Calculated properties

PBEsol on HSE06 geometries run on ordered Hf0.5Zr0.5O2 (Pc), (Al(Hf) + Ti(Hf)) complex, polar orthorhombic phase, Hf and Zr in alternate (001) planes, charge 0, spin 1/2, about C1 symmetry, nucleus: Zr with 7 O at 2.05 to 2.34 Å, 3.57 Å from the atom with the most spin (remark: a lower, rearranged state exists; the isotropic part lacks core polarization) finished: ⁹¹Zr dipolar hyperfine term T (A∥ = a_iso + 2T) = -0.50 MHz